Formula; Functional; Hole barrier from HfZrO4 into HfS3 [eV]; Electron barrier from HfS3 into HfZrO4 [eV]
P-1 HfZrO4(001) [baddeleyite (001)] on P21/m HfS3(001); r2SCAN+rVV10 with HSE06 band edges; -1.16; 2.27